Computed values

F-covered monoclinic ZrO2(-111), 18.0 F atoms/nm², reaction Zr(CF3COO)* + 3 F* → Zr vacancy + ZrF3(CF3COO)(g) at a top Zr atom (originally bonded to 6 F; already out on the surface, 6.4 Å from its lattice site), in a rebuilt form of the surface, 1.33 nm² cell; RPBE//r2SCAN+rVV10 (remark: not checked against measurements; a state may be metastable; the surface has many rebuilt forms, and lower ones may exist; the surface is metastable, as it has a lower form); desorption energy of the etch product: 0.50 eV
SnF4(001), reaction Sn(CF3COO)2* + 2 F* → Sn vacancy + SnF2(CF3COO)2(g) at a top Sn atom (originally bonded to 6 F), 1.65 nm² cell; HSE06-D3(BJ)//r2SCAN+rVV10 (remark: not checked against measurements; a state may be metastable); desorption energy of the etch product: 3.08 eV